First-principles data

Within harmonic transition-state theory on RPBE//rev-vdW-DF2, the reaction Ir(cyclo[CH2CHCHCHCHCH])(EtCp)* → Ir(EtCp)* + cyclo[CH2CHCHCHCHCH]* on Ir(211) (remark: close to its periodic image, so may depend on the cell's size; an earlier saddle may be higher) is found to have a log10 of the rate constant of the forward reaction in s⁻¹ at 200 °C of 11.7, a log10 of the rate constant of the forward reaction in s⁻¹ at 300 °C of 11.9, a log10 of the rate constant of the forward reaction in s⁻¹ at 400 °C of 12.0 and a log10(k_rev/s⁻¹) at 300 °C, per site at unit coverages of 4.6. the dissociation of adsorbed SiH2I into adsorbed SiH2 and I on Mo(110) was studied in harmonic transition-state theory on r²SCAN+rVV10//rev-vdW-DF2 (remark: the same calculation in rev-vdW-DF2 missed its lab check on barriers; the saddle is mainly another motion than the bond's breaking), where its log10 of the rate constant of the forward reaction in s⁻¹ at 200 °C equals 8.8, its log10 of the rate constant of the forward reaction in s⁻¹ at 300 °C equals 9.4, its log10 of the rate constant of the forward reaction in s⁻¹ at 400 °C equals 9.8 and its log10(k_rev/s⁻¹) at 300 °C, per site at unit coverages equals -5.1. Within harmonic transition-state theory on r²SCAN+rVV10//rev-vdW-DF2, the dissociation of adsorbed CH3N(CH2)NH2 into adsorbed CH3N(CH)NH2 and H on Ru(0001) (remark: the same calculation in rev-vdW-DF2 missed its lab check on barriers) is found to have a log10 of the rate constant of the forward reaction in s⁻¹ at 200 °C of 8.9, a log10 of the rate constant of the forward reaction in s⁻¹ at 300 °C of 9.7, a log10 of the rate constant of the forward reaction in s⁻¹ at 400 °C of 10.2 and a log10(k_rev/s⁻¹) at 300 °C, per site at unit coverages of 6.8. Within harmonic transition-state theory on RPBE//rev-vdW-DF2, the reaction of adsorbed MoO2Cl2 with adsorbed H to form adsorbed MoO2Cl and adsorbed HCl on the Si-terminated (110) facet of Mo5Si3 is found to have a log10 of the forward rate constant in s⁻¹ at 200 °C, per site at unit coverages of 2.3, a log10 of the forward rate constant in s⁻¹ at 300 °C, per site at unit coverages of 4.6, a log10 of the forward rate constant in s⁻¹ at 400 °C, per site at unit coverages of 6.2 and a log10(k_rev/s⁻¹) at 300 °C, per site at unit coverages of 8.8. the reaction CH2CCCCH2* → CH2CC* + CH2C* on Ru/Si-terminated CsCl-type RuSi(110) was studied in harmonic transition-state theory on r²SCAN+rVV10//rev-vdW-DF2 (remark: the same calculation in rev-vdW-DF2 missed its lab check on barriers), where its log10 of the rate constant of the forward reaction in s⁻¹ at 200 °C equals 4.2, its log10 of the rate constant of the forward reaction in s⁻¹ at 300 °C equals 5.9, its log10 of the rate constant of the forward reaction in s⁻¹ at 400 °C equals 7.0, its log10(k_rev/s⁻¹) at 300 °C, per site at unit coverages equals 3.5 and its log10 of the reaction probability per incident gas molecule at 300 °C equals 0.0. Within harmonic transition-state theory on rev-vdW-DF2, CCCCC* → CCC* + C2* on Si-terminated RhSi(011) (MnP-type, b < a < c) (remark: this method missed its lab check on barriers; a much lower path may exist) is found to have a log10 of the rate constant of the forward reaction in s⁻¹ at 200 °C of -5.3, a log10 of the rate constant of the forward reaction in s⁻¹ at 300 °C of -2.2, a log10 of the rate constant of the forward reaction in s⁻¹ at 400 °C of 0.1 and a log10(k_rev/s⁻¹) at 300 °C, per site at unit coverages of 4.3. Within harmonic transition-state theory on rev-vdW-DF2, cleavage of fluorine from surface-bound SiFCH3, with SiCH3 and F both staying adsorbed, on Mo3Si(110) terminated by silicon (remark: this method missed its lab check on barriers) is found to have a log10 of the rate constant of the forward reaction in s⁻¹ at 200 °C of 7.5, a log10 of the rate constant of the forward reaction in s⁻¹ at 300 °C of 8.4, a log10 of the rate constant of the forward reaction in s⁻¹ at 400 °C of 9.0 and a log10(k_rev/s⁻¹) at 300 °C, per site at unit coverages of 7.4. the reaction HCl* → Cl* + H* on Ni/Si-terminated NiSi(010) (axes b < a < c) was studied in harmonic transition-state theory on rev-vdW-DF2 (remark: this method missed its lab check on barriers), where its log10 of the rate constant of the forward reaction in s⁻¹ at 200 °C equals 11.7, its log10 of the rate constant of the forward reaction in s⁻¹ at 300 °C equals 11.7, its log10 of the rate constant of the forward reaction in s⁻¹ at 400 °C equals 11.7, its log10(k_rev/s⁻¹) at 300 °C, per site at unit coverages equals -0.4 and its log10 of the reaction probability per incident gas molecule at 300 °C equals -0.5. Within harmonic transition-state theory on r²SCAN+rVV10//rev-vdW-DF2, the reaction NH2N* → NHN* + H* on Mo/N-terminated β-Mo2N(001) (remark: the same calculation in rev-vdW-DF2 missed its lab check on barriers) is found to have a log10 of the rate constant of the forward reaction in s⁻¹ at 200 °C of 5.9, a log10 of the rate constant of the forward reaction in s⁻¹ at 300 °C of 7.1, a log10 of the rate constant of the forward reaction in s⁻¹ at 400 °C of 8.0 and a log10(k_rev/s⁻¹) at 300 °C, per site at unit coverages of -0.6. the reaction Al(N(CH3)2)2Cl* → Al(N(CH3)2)Cl* + N(CH3)2* on Al-terminated θ-CuAl2(001) was studied in harmonic transition-state theory on r²SCAN+rVV10//rev-vdW-DF2 (remark: the same calculation in rev-vdW-DF2 missed its lab check on barriers), where its log10 of the rate constant of the forward reaction in s⁻¹ at 200 °C equals 6.8, its log10 of the rate constant of the forward reaction in s⁻¹ at 300 °C equals 8.0, its log10 of the rate constant of the forward reaction in s⁻¹ at 400 °C equals 8.8, its log10(k_rev/s⁻¹) at 300 °C, per site at unit coverages equals 8.8 and its log10 of the reaction probability per incident gas molecule at 300 °C equals 0.0. Within harmonic transition-state theory on rev-vdW-DF2, H transfer from adsorbed CpH to the Al-terminated RuAl(100) surface to leave adsorbed Cp (remark: this method missed its lab check on barriers) is found to have a log10 of the rate constant of the forward reaction in s⁻¹ at 200 °C of 6.0, a log10 of the rate constant of the forward reaction in s⁻¹ at 300 °C of 7.4, a log10 of the rate constant of the forward reaction in s⁻¹ at 400 °C of 8.3, a log10(k_rev/s⁻¹) at 300 °C, per site at unit coverages of 5.2 and a log10 of the reaction probability per incident gas molecule at 300 °C of 0.0. Within harmonic transition-state theory on rev-vdW-DF2, the reaction Al(CH3)3* + Ti(CH3)Cl3* → Al(CH3)3Cl* + Ti(CH3)Cl2* on Al-terminated γ-TiAl(110) (remark: this method missed its lab check on barriers; close to its periodic image, so may depend on the cell's size; only an estimate, as no saddle converged; further bonds break past the saddle) is found to have a log10 of the forward rate constant in s⁻¹ at 200 °C, per site at unit coverages of -1.2, a log10 of the forward rate constant in s⁻¹ at 300 °C, per site at unit coverages of 1.1, a log10 of the forward rate constant in s⁻¹ at 400 °C, per site at unit coverages of 2.8 and a log10(k_rev/s⁻¹) at 300 °C, per site at unit coverages of 6.2. Within harmonic transition-state theory on r²SCAN+rVV10//rev-vdW-DF2, the surface reaction AlH(CH3)2Cl* + Rh(PF3)2* ⟶ Al(CH3)2Cl* + RhH(PF3)2* on the Al/Rh-terminated RhAl(110) slab (remark: the same calculation in rev-vdW-DF2 missed its lab check on barriers; a bond is so stretched that an adsorbate may be little more than its pieces; the barrier may be far too high, as the path may not begin at the reactant's lowest pose; only an estimate, as no saddle converged) is found to have a log10 of the forward rate constant in s⁻¹ at 200 °C, per site at unit coverages of -3.3, a log10 of the forward rate constant in s⁻¹ at 300 °C, per site at unit coverages of -0.7 and a log10 of the forward rate constant in s⁻¹ at 400 °C, per site at unit coverages of 1.1. Within harmonic transition-state theory on RPBE//rev-vdW-DF2, the reaction P2* → 2 P* on Al/Ir-terminated IrAl(110) (remark: an adsorbate's atoms are at most weakly bonded to each other; no saddle, and the path may rise further) is found to have a log10 of the rate constant of the forward reaction in s⁻¹ at 200 °C of 12.2, a log10 of the rate constant of the forward reaction in s⁻¹ at 300 °C of 12.3 and a log10 of the rate constant of the forward reaction in s⁻¹ at 400 °C of 12.3. *CH3N → *CH3 + *N on the Al/Ni-terminated NiAl(110) facet was studied in harmonic transition-state theory on RPBE//rev-vdW-DF2, where its log10 of the rate constant of the forward reaction in s⁻¹ at 200 °C equals -7.1, its log10 of the rate constant of the forward reaction in s⁻¹ at 300 °C equals -3.5, its log10 of the rate constant of the forward reaction in s⁻¹ at 400 °C equals -0.9 and its log10(k_rev/s⁻¹) at 300 °C, per site at unit coverages equals 3.0. Within harmonic transition-state theory on optB88-vdW//rev-vdW-DF2, cyclo[CH(SiCl2)CHCHCHCH]* decomposition to adsorbed cyclopentadienyl and SiCl2* over Si-terminated tetragonal MoSi2(112) (remark: the same calculation in rev-vdW-DF2 missed its lab check on barriers; the surface itself rearranges) is found to have a log10 of the rate constant of the forward reaction in s⁻¹ at 200 °C of 0.8, a log10 of the rate constant of the forward reaction in s⁻¹ at 300 °C of 3.1, a log10 of the rate constant of the forward reaction in s⁻¹ at 400 °C of 4.7 and a log10(k_rev/s⁻¹) at 300 °C, per site at unit coverages of 6.9.